Relaxed structures from a DFT study of Sc at the coincidence interface of Mo(001) with TiN(001)

They can include metastable forms and reference structures, such as a clean host or a free molecule. Learned potentials proposed many of the starting structures, and made any amorphous part.

A periodic cell (Mo73N36ScTi36), relaxed in r2SCAN with the first 26 atoms held:
146
Lattice="6.3013 6.3013 0 -6.3013 6.3013 0 -0.3913 -0.3913 23.6406" pbc="T T T"
Ti 0.128 2.231 19.224
N -2.032 6.373 19.151
Ti 2.118 4.221 19.257
N -4.114 4.291 19.339
Ti 0.077 6.375 19.267
Ti -2.03 8.482 19.267
Ti 2.101 8.51 19.252
Ti 0.106 10.506 19.252
Ti -2.035 4.213 19.351
N 0.045 4.298 19.352
N 4.235 4.281 19.358
N 2.178 6.338 19.358
Ti -4.191 6.37 19.351
Ti 4.269 6.372 19.354
N 0.043 8.448 19.354
N -4.107 8.45 19.352
N 0.029 0.049 19.465
N -2.054 2.132 19.465
Mo -3.588 4.816 21.495
Mo -0.289 4.812 21.5
Mo 2.977 5.08 21.509
Mo -3.592 8.115 21.5
Mo -0.277 8.128 21.508
Mo -0.518 1.585 21.584
Mo 3.044 7.966 21.555
Mo -0.438 11.449 21.555
Mo 0.06 2.179 0.984
Mo -3.096 5.326 0.972
Mo 0.047 5.33 0.964
Mo 3.186 5.306 0.971
Mo -3.09 8.468 0.967
Mo 0.04 8.462 0.967
Mo 3.184 8.477 0.987
Mo 0.057 11.604 0.987
Mo -1.531 3.755 2.514
Mo 1.621 3.751 2.508
Mo -4.675 6.897 2.514
Mo -1.53 6.9 2.496
Mo 1.612 6.897 2.516
Mo -1.533 10.041 2.516
Mo 1.618 10.047 2.522
Mo 4.767 6.897 2.564
Mo 0.04 2.181 4.104
Mo -3.109 5.327 4.123
Mo 0.04 5.337 4.114
Mo 3.188 5.326 4.117
Mo -3.102 8.478 4.116
Mo 0.041 8.475 4.127
Mo 3.181 8.478 4.124
Mo 0.04 11.618 4.124
Mo -4.686 6.899 5.648
Mo -1.551 3.768 5.651
Mo 1.622 3.768 5.654
Mo -1.543 6.905 5.672
Mo 1.614 6.904 5.681
Mo 4.748 6.896 5.672
Mo -1.54 10.059 5.684
Mo 1.613 10.06 5.678
Mo 0.035 2.185 7.171
Mo 0.031 8.485 7.248
Mo -3.123 5.342 7.274
Mo 3.181 5.335 7.256
Mo 0.033 5.375 7.261
Mo -3.079 8.489 7.261
Mo 3.146 8.485 7.262
Mo 0.031 11.601 7.262
Mo -1.42 3.643 8.72
Mo 1.478 3.648 8.736
Mo 4.875 7.041 8.74
Mo -4.831 7.055 8.667
Mo -1.621 6.842 8.833
Mo 1.681 10.142 8.828
Mo -1.637 10.154 8.849
Mo 1.722 6.798 8.865
Mo 0.082 8.444 10.013
Mo 0.032 2.178 10.543
Mo -2.679 8.576 10.592
Mo -0.056 11.199 10.588
Mo 0.024 5.767 10.679
Mo 2.759 8.502 10.675
Sc -3.94 6.154 10.872
Mo -2.037 4.255 11.04
Mo 2.263 4.416 10.997
Mo 4.104 6.256 11.002
Ti 0.057 8.468 12.577
N 0.057 6.35 12.849
N -2.048 8.463 12.832
N 0.057 10.569 12.849
N 0.077 2.135 12.898
N 2.173 8.463 12.861
Ti 0.077 0.09 12.976
Ti -1.968 2.138 13.003
Ti 2.125 2.142 12.982
Ti -4.194 4.216 13.021
Ti 0.082 4.184 13.004
N 2.164 4.264 13.029
N -4.132 6.35 13
Ti -1.998 6.414 13.009
Ti 2.102 6.421 13.021
N 4.257 6.357 13.033
Ti -1.99 10.512 13.005
N -2.025 4.243 13.05
N -2.038 6.354 15.048
Ti 0.063 6.384 15.046
Ti -2.011 8.463 15.049
N 0.063 8.46 15.037
N -2.046 2.154 15.101
Ti 0.069 2.15 15.123
Ti -2.032 4.248 15.058
N -4.135 4.257 15.076
N 0.063 4.265 15.088
Ti 2.16 4.25 15.067
N -6.237 6.344 15.088
Ti -4.14 6.353 15.052
N 2.166 6.358 15.078
Ti 4.271 6.361 15.069
N -4.124 8.453 15.074
Ti 2.136 8.462 15.072
Ti 0.061 10.532 15.075
N -2.038 10.562 15.07
Ti 0.045 0.055 17.247
Ti -2.043 2.138 17.25
N 0.06 2.157 17.193
N -2.042 4.247 17.212
Ti -4.126 4.276 17.184
Ti 0.044 4.279 17.2
N 2.162 4.259 17.187
Ti 4.263 4.286 17.202
N -4.153 6.358 17.218
Ti -2.046 6.355 17.186
N 0.068 6.363 17.184
Ti 2.185 6.362 17.198
N 4.265 6.363 17.229
Ti -4.122 8.437 17.196
Ti 0.049 8.448 17.206
N -2.037 8.469 17.181
N 2.161 8.461 17.186
N 0.061 10.56 17.184
Mo -1.917 6.498 22.94
Mo 1.238 3.348 22.985
Mo -1.914 3.372 23.021
Mo -5.042 6.501 23.021
Mo 1.218 6.502 22.983
Mo -1.911 9.633 22.985
Mo 1.228 9.642 22.992
Mo 4.38 6.492 23.172

A slab (Mo73N36ScTi36), relaxed in r2SCAN with the first 26 atoms held:
146
Lattice="6.3013 6.3013 0 -6.3013 6.3013 0 0 0 35.49" pbc="T T F"
Ti 0.128 2.231 12.841
N -2.032 6.373 12.768
Ti 2.118 4.221 12.874
Ti 0.077 6.375 12.884
Ti -2.03 8.482 12.884
Ti 2.101 8.51 12.869
Ti 0.106 10.506 12.869
Ti -2.035 4.213 12.968
N -4.114 4.291 12.956
N 0.045 4.298 12.969
N 4.235 4.281 12.975
N 2.178 6.338 12.975
Ti -4.191 6.37 12.968
Ti 4.269 6.372 12.971
N 0.043 8.448 12.971
N -4.107 8.45 12.969
N 0.029 0.049 13.082
N -2.054 2.132 13.082
Mo -3.588 4.816 15.112
Mo -0.289 4.812 15.117
Mo 2.977 5.08 15.126
Mo -3.592 8.115 15.117
Mo -0.277 8.128 15.126
Mo -0.518 1.585 15.201
Mo 3.044 7.966 15.172
Mo -0.438 11.449 15.172
N 0.052 2.156 6.526
N -2.043 4.258 6.494
N 2.161 4.263 6.509
N -4.145 6.361 6.495
N 0.057 6.361 6.499
N 4.258 6.36 6.511
N -2.044 8.462 6.498
N 2.162 8.457 6.517
N 0.053 10.566 6.518
Ti 0.056 0.059 6.684
Ti -2.045 2.161 6.684
Ti 2.158 2.158 6.675
Ti -4.143 4.262 6.677
Ti 0.055 4.262 6.675
Ti 4.256 4.261 6.678
Ti -2.044 6.36 6.652
Ti 2.158 6.36 6.679
Ti 0.055 8.46 6.673
N -2.044 6.36 8.646
N 0.056 0.06 8.691
N -2.043 2.16 8.691
Ti 0.06 2.164 8.717
N -4.142 4.263 8.68
Ti -2.045 4.256 8.668
N 0.053 4.262 8.674
Ti 2.151 4.253 8.69
N 4.259 4.261 8.679
Ti -4.149 6.36 8.668
Ti 0.061 6.362 8.677
N 2.158 6.362 8.679
Ti 4.259 6.363 8.691
N -4.143 8.458 8.674
Ti -2.044 8.465 8.675
N 0.055 8.46 8.669
Ti 2.152 8.468 8.702
Ti 0.063 10.556 8.701
Ti 0.039 0.058 10.831
Ti -2.046 2.143 10.834
N 0.057 2.161 10.809
N -2.043 4.248 10.832
Ti -4.12 4.284 10.79
Ti 0.038 4.278 10.781
N 2.155 4.259 10.807
Ti 4.254 4.294 10.809
Ti -2.057 6.348 10.798
N -4.156 6.362 10.831
N 0.064 6.363 10.81
Ti 2.19 6.358 10.807
Ti -4.126 8.443 10.781
N -2.042 8.47 10.811
Ti 0.046 8.452 10.768
N 2.159 8.463 10.813
N 0.058 10.563 10.813
N 4.263 6.367 10.853
Mo 1.242 3.346 16.612
Mo -1.909 3.366 16.648
Mo -1.914 6.491 16.563
Mo 1.223 6.497 16.609
Mo -1.907 9.628 16.609
Mo 1.232 9.636 16.622
Mo -5.041 6.496 16.651
Mo 4.382 6.487 16.802
Mo -3.481 4.925 18.233
Mo -0.338 4.929 18.233
Mo 2.801 4.905 18.232
Mo -3.475 8.068 18.23
Mo -0.344 8.061 18.227
Mo -0.325 1.778 18.257
Mo 2.795 8.078 18.256
Mo -0.327 11.202 18.252
Mo 1.239 3.343 19.791
Mo -1.913 3.351 19.796
Mo -5.055 6.492 19.799
Mo -1.912 6.494 19.766
Mo 1.232 6.492 19.79
Mo 4.388 6.493 19.848
Mo -1.915 9.637 19.787
Mo 1.237 9.642 19.8
Mo -0.337 1.769 21.389
Mo -3.485 4.916 21.38
Mo -0.337 4.919 21.39
Mo 2.813 4.917 21.383
Mo -3.482 8.067 21.381
Mo -0.338 8.067 21.374
Mo 2.812 8.068 21.407
Mo -0.336 11.218 21.398
Mo -1.915 3.337 22.943
Mo 1.241 3.345 22.943
Mo -5.063 6.49 22.945
Mo -1.907 6.491 22.946
Mo -1.906 9.646 22.95
Mo 1.245 6.499 22.964
Mo 4.386 6.497 22.96
Mo 1.244 9.637 22.966
Mo -0.358 1.768 24.518
Mo -3.48 4.903 24.522
Mo -0.341 4.928 24.534
Mo 2.819 4.93 24.519
Mo -3.457 8.067 24.523
Mo -0.327 8.067 24.502
Mo -0.34 11.209 24.535
Mo 2.805 8.068 24.595
Mo 1.253 3.343 26.064
Mo -1.906 3.357 26.11
Mo -5.047 6.492 26.065
Mo -1.898 6.51 26.139
Mo 1.219 6.486 26.143
Mo 4.395 6.478 26.113
Mo -1.896 9.625 26.137
Mo 1.218 9.652 26.146
Mo -0.399 8.064 27.495
Mo -0.24 1.77 27.625
Mo -0.274 4.806 27.603
Mo 2.767 4.825 27.571
Mo -3.531 5.002 27.572
Mo -3.567 8.068 27.649
Mo -0.274 11.338 27.605
Sc 2.877 8.066 27.982
Mo 1.232 3.359 28.983
Mo -5.066 6.477 28.982

A slab (Mo73N36ScTi36), relaxed in r2SCAN with the first 26 atoms held:
146
Lattice="6.3013 6.3013 0 -6.3013 6.3013 0 0 0 35.49" pbc="T T F"
Ti 0.128 2.231 12.841
N -2.032 6.373 12.768
Ti 2.118 4.221 12.874
Ti 0.077 6.375 12.884
Ti -2.03 8.482 12.884
Ti 2.101 8.51 12.869
Ti 0.106 10.506 12.869
Ti -2.035 4.213 12.968
N -4.114 4.291 12.956
N 0.045 4.298 12.969
N 4.235 4.281 12.975
N 2.178 6.338 12.975
Ti -4.191 6.37 12.968
Ti 4.269 6.372 12.971
N 0.043 8.448 12.971
N -4.107 8.45 12.969
N 0.029 0.049 13.082
N -2.054 2.132 13.082
Mo -3.588 4.816 15.112
Mo -0.289 4.812 15.117
Mo 2.977 5.08 15.126
Mo -3.592 8.115 15.117
Mo -0.277 8.128 15.126
Mo -0.518 1.585 15.201
Mo 3.044 7.966 15.172
Mo -0.438 11.449 15.172
N 0.052 2.156 6.527
N -2.043 4.259 6.495
N 2.16 4.264 6.509
N -4.146 6.362 6.495
N 0.057 6.362 6.499
N 4.257 6.362 6.512
N -2.044 8.463 6.498
N 2.162 8.458 6.517
N 0.053 10.567 6.518
Ti 0.056 0.059 6.684
Ti -2.044 2.161 6.684
Ti 2.158 2.158 6.675
Ti -4.143 4.262 6.677
Ti 0.055 4.263 6.675
Ti 4.256 4.261 6.679
Ti -2.045 6.361 6.652
Ti 2.158 6.36 6.679
Ti 0.056 8.46 6.673
N -2.045 6.361 8.646
N 0.056 0.06 8.691
N -2.043 2.16 8.691
Ti 0.06 2.164 8.718
N 2.158 2.157 8.674
N -4.142 4.264 8.68
Ti -2.045 4.257 8.668
N 0.053 4.262 8.674
Ti 2.15 4.254 8.69
N 4.259 4.261 8.679
Ti -4.149 6.361 8.669
Ti 0.061 6.362 8.677
N 2.158 6.363 8.679
Ti 4.259 6.363 8.692
Ti -2.043 8.465 8.677
N 0.055 8.46 8.669
Ti 2.152 8.468 8.702
Ti 0.062 10.557 8.702
Ti 0.04 0.058 10.832
Ti -2.046 2.143 10.833
N 0.057 2.162 10.809
N -2.043 4.249 10.832
Ti -4.121 4.285 10.791
Ti 0.038 4.279 10.782
N 2.155 4.259 10.808
Ti 4.254 4.294 10.809
Ti -2.057 6.348 10.799
N -4.156 6.362 10.831
N 0.064 6.363 10.81
Ti 2.19 6.358 10.807
Ti -4.126 8.443 10.782
N -2.042 8.47 10.811
Ti 0.047 8.452 10.769
N 2.158 8.463 10.813
N 0.058 10.563 10.813
N 4.263 6.367 10.853
Mo 1.241 3.349 16.611
Mo -5.039 6.498 16.649
Mo -1.913 6.492 16.563
Mo 1.225 6.5 16.612
Mo -1.907 9.629 16.608
Mo 1.231 9.64 16.622
Mo -1.909 3.366 16.652
Mo 4.383 6.488 16.803
Mo -3.479 4.925 18.234
Mo -0.338 4.932 18.228
Mo 2.802 4.908 18.231
Mo -3.475 8.068 18.234
Mo -0.343 8.063 18.226
Mo 2.796 8.081 18.249
Mo -0.325 1.781 18.258
Mo -0.326 11.204 18.255
Mo 1.24 3.346 19.791
Mo -1.912 3.355 19.805
Mo -5.055 6.494 19.797
Mo -1.913 6.497 19.767
Mo 1.231 6.493 19.794
Mo 4.391 6.495 19.849
Mo -1.913 9.641 19.784
Mo 1.239 9.646 19.801
Mo -0.335 1.77 21.39
Mo -3.489 4.922 21.384
Mo -0.34 4.923 21.377
Mo 2.813 4.918 21.377
Mo -3.486 8.068 21.393
Mo -0.341 8.072 21.371
Mo 2.815 8.072 21.391
Mo -0.333 11.22 21.407
Mo 1.238 3.35 22.939
Mo -5.063 6.497 22.948
Mo -1.916 6.493 22.948
Mo -1.908 9.649 22.941
Mo -1.917 3.341 22.963
Mo 1.241 6.504 22.963
Mo 4.396 6.492 22.961
Mo 1.232 9.655 22.969
Mo -0.353 1.767 24.524
Mo -3.489 4.905 24.54
Mo -0.349 4.937 24.514
Mo 2.818 4.931 24.506
Mo -3.475 8.063 24.536
Mo -0.33 8.08 24.496
Mo 2.803 8.074 24.527
Mo -0.337 11.207 24.59
Mo 1.235 3.359 26.056
Mo -5.068 6.486 26.104
Mo -1.897 6.505 26.131
Mo 1.225 6.51 26.139
Mo 4.362 6.528 26.111
Mo -1.896 9.644 26.107
Mo -1.928 3.342 26.15
Mo 1.249 9.614 26.16
Mo -0.388 8.047 27.479
Mo 2.972 8.026 27.53
Mo -0.212 1.792 27.646
Mo -0.315 4.832 27.589
Mo 2.686 4.89 27.552
Mo -3.578 5.083 27.613
Mo -3.505 8.13 27.668
Sc -0.395 11.24 28.03
Mo 1.195 3.446 28.985
Mo -4.777 6.72 29.067

A slab (Mo73N36ScTi36), relaxed in r2SCAN with the first 26 atoms held:
146
Lattice="6.3013 6.3013 0 -6.3013 6.3013 0 0 0 35.49" pbc="T T F"
Ti 0.128 2.231 12.841
N -2.032 6.373 12.768
Ti 2.118 4.221 12.874
Ti 0.077 6.375 12.884
Ti -2.03 8.482 12.884
Ti 2.101 8.51 12.869
Ti 0.106 10.506 12.869
Ti -2.035 4.213 12.968
N -4.114 4.291 12.956
N 0.045 4.298 12.969
N 4.235 4.281 12.975
N 2.178 6.338 12.975
Ti -4.191 6.37 12.968
Ti 4.269 6.372 12.971
N 0.043 8.448 12.971
N -4.107 8.45 12.969
N 0.029 0.049 13.082
N -2.054 2.132 13.082
Mo -3.588 4.816 15.112
Mo -0.289 4.812 15.117
Mo 2.977 5.08 15.126
Mo -3.592 8.115 15.117
Mo -0.277 8.128 15.126
Mo -0.518 1.585 15.201
Mo 3.044 7.966 15.172
Mo -0.438 11.449 15.172
N 0.052 2.156 6.526
N -2.043 4.259 6.495
N 2.16 4.264 6.509
N -4.146 6.362 6.495
N 0.057 6.362 6.499
N 4.257 6.362 6.512
N -2.044 8.463 6.498
N 2.162 8.458 6.517
N 0.053 10.567 6.517
Ti 0.056 0.06 6.684
Ti -2.044 2.161 6.684
Ti 2.158 2.158 6.675
Ti -4.143 4.262 6.677
Ti 0.055 4.263 6.675
Ti 4.256 4.261 6.678
Ti -2.045 6.361 6.652
Ti 2.158 6.36 6.679
Ti 0.056 8.46 6.673
N -2.045 6.361 8.646
N 0.056 0.06 8.691
N -2.043 2.16 8.691
Ti 0.06 2.164 8.718
N 2.158 2.157 8.674
N -4.142 4.264 8.68
Ti -2.045 4.257 8.668
N 0.053 4.262 8.674
Ti 2.15 4.254 8.69
N 4.259 4.261 8.678
Ti -4.149 6.361 8.668
Ti 0.061 6.362 8.676
N 2.157 6.363 8.679
Ti 4.259 6.363 8.691
Ti -2.043 8.465 8.676
N 0.055 8.46 8.669
Ti 2.152 8.468 8.702
Ti 0.062 10.557 8.701
Ti 0.039 0.058 10.832
Ti -2.046 2.144 10.833
N 0.057 2.162 10.809
N -2.043 4.249 10.832
Ti -4.121 4.285 10.791
Ti 0.038 4.279 10.782
N 2.155 4.259 10.808
Ti 4.254 4.294 10.809
Ti -2.057 6.348 10.799
N -4.156 6.362 10.831
N 0.064 6.363 10.81
Ti 2.19 6.358 10.807
Ti -4.126 8.443 10.782
N -2.042 8.47 10.81
Ti 0.047 8.452 10.769
N 2.158 8.463 10.813
N 0.058 10.563 10.813
N 4.263 6.367 10.853
Mo 1.243 3.347 16.61
Mo -1.908 3.366 16.649
Mo -5.038 6.496 16.649
Mo -1.912 6.492 16.563
Mo 1.225 6.498 16.611
Mo -1.906 9.628 16.61
Mo 1.232 9.637 16.623
Mo 4.384 6.487 16.803
Mo -3.481 4.924 18.236
Mo -0.338 4.931 18.229
Mo 2.8 4.906 18.236
Mo -3.474 8.068 18.231
Mo -0.343 8.061 18.227
Mo 2.795 8.078 18.246
Mo -0.328 11.202 18.249
Mo -0.325 1.779 18.263
Mo 1.239 3.344 19.787
Mo -1.912 3.351 19.8
Mo -5.056 6.493 19.796
Mo -1.912 6.495 19.769
Mo 1.231 6.49 19.794
Mo 4.389 6.492 19.849
Mo -1.915 9.636 19.789
Mo 1.237 9.644 19.802
Mo -0.337 1.769 21.409
Mo -3.489 4.919 21.387
Mo -0.338 4.917 21.379
Mo 2.81 4.915 21.391
Mo -3.492 8.068 21.381
Mo -0.344 8.067 21.373
Mo 2.812 8.069 21.379
Mo -0.337 11.219 21.388
Mo 1.232 3.343 22.937
Mo -5.07 6.494 22.94
Mo -1.916 6.494 22.95
Mo -1.913 3.339 22.951
Mo 1.238 6.492 22.969
Mo 4.39 6.495 22.966
Mo -1.916 9.643 22.953
Mo 1.236 9.645 22.972
Mo -3.489 4.909 24.537
Mo -0.346 4.925 24.527
Mo 2.811 4.925 24.535
Mo -3.475 8.066 24.527
Mo -0.327 8.067 24.5
Mo 2.817 8.069 24.497
Mo -0.345 11.212 24.527
Mo -0.359 1.768 24.577
Mo 1.226 3.346 26.085
Mo -1.937 3.352 26.125
Mo -5.077 6.489 26.086
Mo -1.889 6.508 26.12
Mo 4.362 6.484 26.125
Mo -1.886 9.627 26.117
Mo 1.233 6.511 26.152
Mo 1.234 9.625 26.154
Mo -0.527 8.066 27.526
Mo 2.797 8.07 27.471
Mo -0.17 4.848 27.594
Mo 2.827 4.844 27.628
Mo -3.471 4.984 27.629
Mo -0.168 11.294 27.598
Mo -3.589 8.067 27.672
Sc -0.411 1.767 28.008
Mo 1.506 3.53 29.044
Mo -4.793 6.302 29.044

A slab (Mo74N36ScTi36), relaxed in r2SCAN with the first 26 atoms held:
147
Lattice="6.3013 6.3013 0 -6.3013 6.3013 0 0 0 35.49" pbc="T T F"
Ti 0.128 2.231 12.841
N -2.032 6.373 12.768
Ti 2.118 4.221 12.874
Ti 0.077 6.375 12.884
Ti -2.03 8.482 12.884
Ti 2.101 8.51 12.869
Ti 0.106 10.506 12.869
Ti -2.035 4.213 12.968
N -4.114 4.291 12.956
N 0.045 4.298 12.969
N 4.235 4.281 12.975
N 2.178 6.338 12.975
Ti -4.191 6.37 12.968
Ti 4.269 6.372 12.971
N 0.043 8.448 12.971
N -4.107 8.45 12.969
N 0.029 0.049 13.082
N -2.054 2.132 13.082
Mo -3.588 4.816 15.112
Mo -0.289 4.812 15.117
Mo 2.977 5.08 15.126
Mo -3.592 8.115 15.117
Mo -0.277 8.128 15.126
Mo -0.518 1.585 15.201
Mo 3.044 7.966 15.172
Mo -0.438 11.449 15.172
Sc -2.054 4.149 4.471
N 0.07 2.14 6.548
N -2.044 4.256 6.458
N 2.165 4.264 6.512
N -4.161 6.377 6.514
N 0.072 6.377 6.518
N 4.258 6.352 6.513
N 2.145 8.443 6.54
N -2.043 8.465 6.501
N 0.047 10.566 6.521
Ti -2.041 2.082 6.629
Ti -4.219 4.27 6.635
Ti 0.13 4.267 6.63
Ti -2.043 6.43 6.619
Ti 0.063 0.066 6.689
Ti 4.256 4.26 6.684
Ti 2.151 6.368 6.684
Ti -4.15 8.451 6.681
Ti 0.063 8.452 6.68
Ti -2.045 4.251 8.568
N -2.044 6.362 8.637
N 0.058 0.061 8.695
N -2.043 2.16 8.683
Ti 0.045 2.177 8.719
N 2.155 2.155 8.68
N -4.142 4.263 8.672
N 0.053 4.262 8.664
Ti 2.153 4.251 8.697
N 4.259 4.263 8.684
Ti -4.138 6.351 8.673
Ti 0.049 6.351 8.68
N 2.156 6.364 8.683
Ti 4.26 6.361 8.699
Ti -2.044 8.471 8.684
N 0.059 8.458 8.675
Ti 2.17 8.482 8.704
Ti 0.059 10.556 8.709
Ti 0.039 0.059 10.832
Ti -2.045 2.151 10.846
N 0.058 2.161 10.811
N -2.043 4.247 10.815
Ti -4.113 4.283 10.798
Ti 0.03 4.278 10.79
N 2.152 4.26 10.807
Ti 4.253 4.294 10.801
Ti -2.056 6.341 10.801
N -4.157 6.361 10.834
N 0.066 6.363 10.813
Ti 2.19 6.36 10.809
Ti -4.125 8.442 10.784
N -2.042 8.466 10.81
Ti 0.045 8.451 10.773
N 2.158 8.463 10.816
N 0.061 10.565 10.812
N 4.263 6.372 10.851
Mo 1.242 3.347 16.616
Mo -1.913 6.491 16.565
Mo 1.224 6.498 16.614
Mo -1.906 9.627 16.611
Mo 1.232 9.637 16.627
Mo -1.909 3.365 16.652
Mo -5.04 6.496 16.652
Mo 4.383 6.487 16.806
Mo -3.481 4.924 18.234
Mo -0.338 4.93 18.23
Mo 2.801 4.906 18.233
Mo -3.475 8.067 18.232
Mo -0.343 8.061 18.228
Mo 2.795 8.078 18.247
Mo -0.325 1.778 18.259
Mo -0.328 11.201 18.251
Mo 1.239 3.344 19.794
Mo -1.911 3.352 19.804
Mo -5.055 6.492 19.801
Mo -1.912 6.494 19.77
Mo 1.231 6.491 19.797
Mo -1.915 9.636 19.789
Mo 1.237 9.643 19.807
Mo 4.39 6.492 19.854
Mo -0.336 1.769 21.393
Mo -3.486 4.918 21.382
Mo -0.337 4.92 21.381
Mo 2.812 4.916 21.385
Mo -3.486 8.068 21.384
Mo -0.341 8.067 21.376
Mo 2.814 8.069 21.384
Mo -0.336 11.217 21.391
Mo 1.238 3.345 22.944
Mo -5.064 6.492 22.945
Mo -1.914 3.341 22.96
Mo -1.912 6.492 22.951
Mo 1.239 6.496 22.978
Mo 4.388 6.492 22.976
Mo -1.912 9.644 22.955
Mo 1.238 9.641 22.98
Mo -0.358 1.769 24.529
Mo -3.484 4.903 24.529
Mo -0.341 4.935 24.527
Mo 2.814 4.931 24.526
Mo -3.464 8.067 24.529
Mo -0.328 8.067 24.511
Mo 2.802 8.069 24.512
Mo -0.339 11.203 24.528
Mo -1.934 3.334 26.143
Mo 1.239 3.353 26.066
Mo -5.063 6.482 26.066
Mo -1.892 6.502 26.14
Mo 4.366 6.503 26.144
Mo -1.89 9.633 26.138
Mo 1.237 6.511 26.177
Mo 1.239 9.626 26.179
Mo -0.466 8.068 27.526
Mo 2.931 8.068 27.525
Mo -0.247 1.771 27.65
Mo -0.27 4.828 27.594
Mo 2.743 4.815 27.595
Mo -3.555 5.012 27.596
Mo -3.573 8.067 27.649
Mo -0.268 11.316 27.597
Mo 1.236 3.359 28.993
Mo -5.062 6.479 28.991

A slab (Mo74N36ScTi36), relaxed in r2SCAN with the first 26 atoms held:
147
Lattice="6.3013 6.3013 0 -6.3013 6.3013 0 0 0 35.49" pbc="T T F"
Ti 0.128 2.231 12.841
N -2.032 6.373 12.768
Ti 2.118 4.221 12.874
Ti 0.077 6.375 12.884
Ti -2.03 8.482 12.884
Ti 2.101 8.51 12.869
Ti 0.106 10.506 12.869
Ti -2.035 4.213 12.968
N -4.114 4.291 12.956
N 0.045 4.298 12.969
N 4.235 4.281 12.975
N 2.178 6.338 12.975
Ti -4.191 6.37 12.968
Ti 4.269 6.372 12.971
N 0.043 8.448 12.971
N -4.107 8.45 12.969
N 0.029 0.049 13.082
N -2.054 2.132 13.082
Mo -3.588 4.816 15.112
Mo -0.289 4.812 15.117
Mo 2.977 5.08 15.126
Mo -3.592 8.115 15.117
Mo -0.277 8.128 15.126
Mo -0.518 1.585 15.201
Mo 3.044 7.966 15.172
Mo -0.438 11.449 15.172
Sc 3.219 7.407 4.673
N 4.214 6.401 6.371
N 2.205 8.416 6.367
N 2.15 4.228 6.536
N -2.031 4.292 6.522
N 0.026 6.349 6.525
N -4.151 6.355 6.497
N -2.037 8.467 6.501
N 0.054 10.566 6.485
N 0.088 2.167 6.55
Ti 0.041 8.464 6.648
Ti 2.156 2.159 6.689
Ti -1.932 2.273 6.678
Ti -4.147 4.28 6.652
Ti 0.056 4.261 6.696
Ti 2.048 6.247 6.676
Ti -6.223 6.353 6.655
Ti -2.04 6.358 6.668
Ti -2.038 10.538 6.652
Ti 4.244 6.379 8.612
Ti 2.175 8.446 8.617
N 0.052 0.059 8.67
N -2.04 2.161 8.718
Ti 0.055 2.153 8.738
N -4.142 4.257 8.662
Ti -2.051 4.256 8.692
N 0.055 4.261 8.693
Ti 2.161 4.257 8.714
N 4.26 4.266 8.66
Ti -4.153 6.355 8.672
N -2.048 6.363 8.657
Ti 0.061 6.37 8.7
N 2.157 6.359 8.706
N -4.141 8.456 8.684
Ti -2.036 8.469 8.681
N 0.062 8.46 8.65
Ti 0.062 10.557 8.682
Ti 0.035 0.055 10.83
Ti -2.053 2.137 10.841
N 0.056 2.159 10.815
N -2.045 4.247 10.837
Ti -4.124 4.279 10.785
Ti 0.038 4.278 10.793
N 2.158 4.26 10.814
Ti 4.258 4.298 10.806
Ti -2.059 6.35 10.799
N -4.159 6.358 10.828
N 0.066 6.365 10.816
Ti 2.196 6.367 10.816
N 4.264 6.366 10.834
Ti -4.122 8.439 10.785
N -2.038 8.473 10.808
Ti 0.054 8.456 10.763
N 2.157 8.465 10.794
N 0.058 10.564 10.805
Mo 1.241 3.348 16.614
Mo -1.912 6.49 16.565
Mo 1.224 6.498 16.614
Mo -1.906 9.627 16.611
Mo 1.232 9.637 16.625
Mo -1.909 3.366 16.652
Mo -5.038 6.496 16.653
Mo 4.384 6.487 16.807
Mo -3.481 4.924 18.234
Mo -0.338 4.931 18.23
Mo 2.801 4.906 18.233
Mo -3.475 8.068 18.232
Mo -0.343 8.061 18.227
Mo 2.795 8.078 18.247
Mo -0.328 11.202 18.25
Mo -0.325 1.779 18.259
Mo 1.239 3.344 19.793
Mo -1.911 3.352 19.804
Mo -5.055 6.492 19.8
Mo -1.912 6.495 19.769
Mo 1.231 6.491 19.797
Mo -1.915 9.637 19.788
Mo 1.237 9.644 19.807
Mo 4.39 6.492 19.855
Mo -0.336 1.769 21.393
Mo -3.486 4.918 21.382
Mo -0.337 4.92 21.38
Mo 2.811 4.916 21.385
Mo -3.486 8.068 21.384
Mo -0.341 8.067 21.375
Mo 2.814 8.069 21.384
Mo -0.336 11.217 21.39
Mo 1.238 3.345 22.943
Mo -5.064 6.492 22.945
Mo -1.914 3.342 22.96
Mo -1.912 6.493 22.95
Mo 1.239 6.496 22.977
Mo 4.388 6.493 22.976
Mo -1.912 9.644 22.955
Mo 1.238 9.641 22.98
Mo -0.358 1.769 24.528
Mo -3.484 4.903 24.528
Mo -0.342 4.936 24.527
Mo 2.814 4.931 24.526
Mo -3.465 8.067 24.528
Mo -0.328 8.067 24.511
Mo 2.802 8.069 24.512
Mo -0.34 11.203 24.527
Mo -1.934 3.334 26.143
Mo 1.239 3.354 26.066
Mo -5.063 6.481 26.066
Mo -1.893 6.502 26.14
Mo 4.366 6.502 26.144
Mo -1.89 9.633 26.137
Mo 1.237 6.511 26.177
Mo 1.238 9.626 26.178
Mo -0.468 8.068 27.527
Mo 2.932 8.068 27.525
Mo -0.247 1.771 27.648
Mo -0.271 4.828 27.593
Mo 2.742 4.816 27.595
Mo -3.555 5.012 27.595
Mo -3.574 8.067 27.648
Mo -0.269 11.316 27.595
Mo 1.236 3.359 28.992
Mo -5.062 6.479 28.99
